Crystal & Symmetry & System & Method & Result \\
\hline
Al$_3$Mo$_2$B$_2$ & Cmmm & spin-orbit: if heavy & r²SCAN & ρ$_{ph}$(300 K) along the best-conducting direction (r2SCAN, SOC-corrected where applicable) 12.12 μΩ-cm; r2SCAN electrical resistivity anisotropy ratio (max/min, including any SOC correction) 5.46; phonon-limited resistivity at 77 K from the Ziman formula (r2SCAN, including any spin-orbit correction) 1.75 μΩ-cm; temperature coefficient of the phonon-limited resistivity at 300 K (r2SCAN, with any spin-orbit correction) 0.415 % per K; Drude relaxation time at 300 K (r2SCAN, with any spin-orbit correction) 11.7 fs; plasma energy ħω_p calculated with r2SCAN, including any SOC shift 4.90 eV \\
Ti$_2$CBr$_2$ & P$\bar{3}$m1 & spin-orbit: if heavy & r²SCAN & ρ$_{ph}$(300 K) along the best-conducting direction (r2SCAN, SOC-corrected where applicable) 28.31 μΩ-cm; r2SCAN electrical resistivity anisotropy ratio (max/min, including any SOC correction) 196.08; phonon-limited resistivity at 77 K from the Ziman formula (r2SCAN, including any spin-orbit correction) 2.96 μΩ-cm; temperature coefficient of the phonon-limited resistivity at 300 K (r2SCAN, with any spin-orbit correction) 0.448 % per K; Drude relaxation time at 300 K (r2SCAN, with any spin-orbit correction) 26.0 fs; plasma energy ħω_p calculated with r2SCAN, including any SOC shift 2.11 eV \\
Ru$_2$Tc$_2$Nb$_3$ScH & P4/mmm & spin-orbit: if heavy & r²SCAN & ρ$_{ph}$(300 K) along the best-conducting direction (r2SCAN, SOC-corrected where applicable) 24.77 μΩ-cm; r2SCAN electrical resistivity anisotropy ratio (max/min, including any SOC correction) 1.93; phonon-limited resistivity at 77 K from the Ziman formula (r2SCAN, including any spin-orbit correction) 3.66 μΩ-cm; temperature coefficient of the phonon-limited resistivity at 300 K (r2SCAN, with any spin-orbit correction) 0.376 % per K; electron momentum relaxation time at 300 K (Drude model) 12.1 fs; r2SCAN plasma frequency 3.70 eV \\
Sc2NSe & P63/mmc & spin-orbit: if heavy & r²SCAN & ρ$_{ph}$(300 K) along the best-conducting direction (r2SCAN, SOC-corrected where applicable) 26.87 μΩ-cm; r2SCAN electrical resistivity anisotropy ratio (max/min, including any SOC correction) 16.41; phonon-limited resistivity at 77 K from the Ziman formula (r2SCAN, including any spin-orbit correction) 2.54 μΩ-cm; temperature coefficient of the phonon-limited resistivity at 300 K (r2SCAN, with any spin-orbit correction) 0.431 % per K; Drude relaxation time at 300 K (r2SCAN, with any spin-orbit correction) 10.1 fs; plasma energy ħω_p calculated with r2SCAN, including any SOC shift 3.52 eV \\
La3NiO & Pnma & spin-orbit: if heavy & r²SCAN & ρ$_{ph}$(300 K) along the best-conducting direction (r2SCAN, SOC-corrected where applicable) 134.16 μΩ-cm; r2SCAN electrical resistivity anisotropy ratio (max/min, including any SOC correction) 1.50; phonon-limited resistivity at 77 K from the Ziman formula (r2SCAN, including any spin-orbit correction) 35.66 μΩ-cm; temperature coefficient of the phonon-limited resistivity at 300 K (r2SCAN, with any spin-orbit correction) 0.344 % per K; Drude relaxation time at 300 K (r2SCAN, with any spin-orbit correction) 7.5 fs; plasma energy ħω_p calculated with r2SCAN, including any SOC shift 1.98 eV \\
Zr$_2$B$_3$ & Cmcm & spin-orbit: if heavy & r²SCAN & ρ$_{ph}$(300 K) along the best-conducting direction (r2SCAN, SOC-corrected where applicable) 13.62 μΩ-cm; r2SCAN electrical resistivity anisotropy ratio (max/min, including any SOC correction) 2.10; phonon-limited resistivity at 77 K from the Ziman formula (r2SCAN, including any spin-orbit correction) 1.54 μΩ-cm; phonon-limited (1/ρ)(dρ/dT) at T = 300 K 0.451 % per K; Drude relaxation time at 300 K (r2SCAN, with any spin-orbit correction) 14.4 fs; plasma energy ħω_p calculated with r2SCAN, including any SOC shift 4.09 eV \\
ZrSc$_3$N$_4$ & Pm$\bar{3}$m & spin-orbit: if heavy & r²SCAN & ρ$_{ph}$(300 K) along the best-conducting direction (r2SCAN, SOC-corrected where applicable) 11.74 μΩ-cm; r2SCAN electrical resistivity anisotropy ratio (max/min, including any SOC correction) 1.00; phonon-limited electrical resistivity at 77 K from the Ziman formula 0.45 μΩ-cm; temperature coefficient of the phonon-limited resistivity at 300 K (r2SCAN, with any spin-orbit correction) 0.523 % per K; Drude relaxation time at 300 K (r2SCAN, with any spin-orbit correction) 16.9 fs; plasma energy ħω_p calculated with r2SCAN, including any SOC shift 4.96 eV \\
TcSi & P$\bar{6}$m2 & spin-orbit: if heavy & r²SCAN & ρ$_{ph}$(300 K) along the best-conducting direction (r2SCAN, SOC-corrected where applicable) 12.39 μΩ-cm; r2SCAN electrical resistivity anisotropy ratio (max/min, including any SOC correction) 3.92; phonon-limited resistivity at 77 K from the Ziman formula (r2SCAN, including any spin-orbit correction) 1.94 μΩ-cm; temperature coefficient of the phonon-limited resistivity at 300 K (r2SCAN, with any spin-orbit correction) 0.385 % per K; Drude relaxation time at 300 K (r2SCAN, with any spin-orbit correction) 11.8 fs; plasma energy ħω_p calculated with r2SCAN, including any SOC shift 5.02 eV \\
In$_4$Rh$_3$Ru & P4/mmm & spin-orbit: if heavy & r²SCAN & ρ$_{ph}$(300 K) along the best-conducting direction (r2SCAN, SOC-corrected where applicable) 3.85 μΩ-cm; r2SCAN electrical resistivity anisotropy ratio (max/min, including any SOC correction) 1.04; phonon-limited resistivity at 77 K from the Ziman formula (r2SCAN, including any spin-orbit correction) 0.65 μΩ-cm; temperature coefficient of the phonon-limited resistivity at 300 K (r2SCAN, with any spin-orbit correction) 0.357 % per K; electron momentum relaxation time at 300 K (Drude model) 64.2 fs; r2SCAN plasma frequency 4.40 eV \\
K$_3$O & R$\bar{3}$c & spin-orbit: if heavy & r²SCAN & ρ$_{ph}$(300 K) along the best-conducting direction (r2SCAN, SOC-corrected where applicable) 20.33 μΩ-cm; r2SCAN electrical resistivity anisotropy ratio (max/min, including any SOC correction) 2.35; phonon-limited electrical resistivity at 77 K from the Ziman formula 5.62 μΩ-cm; temperature coefficient of the phonon-limited resistivity at 300 K (r2SCAN, with any spin-orbit correction) 0.363 % per K; Drude relaxation time at 300 K (r2SCAN, with any spin-orbit correction) 35.3 fs; plasma energy ħω_p calculated with r2SCAN, including any SOC shift 2.05 eV \\
Al$_3$ZnNi$_5$Ge & R3m & spin-orbit: if heavy & r²SCAN & ρ$_{ph}$(300 K) along the best-conducting direction (r2SCAN, SOC-corrected where applicable) 10.00 μΩ-cm; r2SCAN electrical resistivity anisotropy ratio (max/min, including any SOC correction) 1.36; phonon-limited resistivity at 77 K from the Ziman formula (r2SCAN, including any spin-orbit correction) 1.80 μΩ-cm; temperature coefficient of the phonon-limited resistivity at 300 K (r2SCAN, with any spin-orbit correction) 0.361 % per K; Drude relaxation time at 300 K (r2SCAN, with any spin-orbit correction) 11.1 fs; plasma energy ħω_p calculated with r2SCAN, including any SOC shift 6.34 eV \\
Ga$_2$Cu & Fm$\bar{3}$m & spin-orbit: if heavy & r²SCAN & ρ$_{ph}$(300 K) along the best-conducting direction (r2SCAN, SOC-corrected where applicable) 6.17 μΩ-cm; r2SCAN electrical resistivity anisotropy ratio (max/min, including any SOC correction) 1.00; phonon-limited resistivity at 77 K from the Ziman formula (r2SCAN, including any spin-orbit correction) 1.09 μΩ-cm; temperature coefficient of the phonon-limited resistivity at 300 K (r2SCAN, with any spin-orbit correction) 0.354 % per K; Drude relaxation time at 300 K (r2SCAN, with any spin-orbit correction) 9.5 fs; plasma energy ħω_p calculated with r2SCAN, including any SOC shift 9.13 eV \\
Ca$_2$NaC$_6$S$_2$ & P3m1 & - & r²SCAN & ρ$_{ph}$(300 K) along the best-conducting direction (r2SCAN, SOC-corrected where applicable) 6.79 μΩ-cm \\
Al$_4$Ni$_2$ZrSi & I4/mmm & spin-orbit: if heavy & r²SCAN & ρ$_{ph}$(300 K) along the best-conducting direction (r2SCAN, SOC-corrected where applicable) 13.03 μΩ-cm; r2SCAN electrical resistivity anisotropy ratio (max/min, including any SOC correction) 2.57; phonon-limited electrical resistivity at 77 K from the Ziman formula 2.08 μΩ-cm; temperature coefficient of the phonon-limited resistivity at 300 K (r2SCAN, with any spin-orbit correction) 0.379 % per K; Drude relaxation time at 300 K (r2SCAN, with any spin-orbit correction) 13.2 fs; plasma energy ħω_p calculated with r2SCAN, including any SOC shift 4.76 eV \\
Cu$_2$Ba & P6/mmm & spin-orbit: if heavy & r²SCAN & ρ$_{ph}$(300 K) along the best-conducting direction (r2SCAN, SOC-corrected where applicable) 15.07 μΩ-cm; r2SCAN electrical resistivity anisotropy ratio (max/min, including any SOC correction) 1.37; phonon-limited resistivity at 77 K from the Ziman formula (r2SCAN, including any spin-orbit correction) 3.38 μΩ-cm; temperature coefficient of the phonon-limited resistivity at 300 K (r2SCAN, with any spin-orbit correction) 0.345 % per K; Drude relaxation time at 300 K (r2SCAN, with any spin-orbit correction) 17.3 fs; r2SCAN plasma frequency 4.13 eV \\
GaY$_5$Se$_4$ & I4/m & spin-orbit: if heavy & r²SCAN & ρ$_{ph}$(300 K) along the best-conducting direction (r2SCAN, SOC-corrected where applicable) 24.25 μΩ-cm; r2SCAN electrical resistivity anisotropy ratio (max/min, including any SOC correction) 1.26; phonon-limited resistivity at 77 K from the Ziman formula (r2SCAN, including any spin-orbit correction) 4.51 μΩ-cm; temperature coefficient of the phonon-limited resistivity at 300 K (r2SCAN, with any spin-orbit correction) 0.358 % per K; Drude relaxation time at 300 K (r2SCAN, with any spin-orbit correction) 12.2 fs; r2SCAN plasma frequency 3.77 eV \\